{"compound": "ordered HfS0.25Se1.75", "space_group": "P3m1", "method": "BEEF-vdW", "effective mass of electrons [m0]": 0.51}